DFT results

r²SCAN predicts that Hf2VNi9 (P4/mmm, #123) has a site moments (V) of 1.12 μB. r2SCAN+rVV10 gives C4H5GdN2O7S (P21/c, #14) a site moments (Gd) of 6.88 μB. r²SCAN predicts that Nb6Cr5Fe (Immm, #71) has a site moments (Fe) of -0.84 μB. r²SCAN gives HfMnNi6 (P63/mmc, #194) a site moments (Hf) of -0.14 μB and a site moments (Mn) of 3.68 μB. r²SCAN predicts that Co6RhPt (P-6m2, #187) has a site moments (Rh) of 0.79 μB and a site moments (Pt) of 0.38 μB. r²SCAN gives La5SnGe2 (I4/mcm, #140) a site moments (Sn) of -0.05 μB and a site moments (Ge) of -0.05 μB. r2SCAN+rVV10 predicts that Li3Ce3PuSe8 (R-3m, #166) has a site moments (Ce) of 0.85 μB and a site moments (Pu) of 4.50 μB. r²SCAN gives HfTiCoRh (F-43m, #216) a site moments (Hf) of -0.07 μB, a site moments (Ti) of 0.11 μB, a site moments (Co) of 1.57 μB and a site moments (Rh) of 0.33 μB.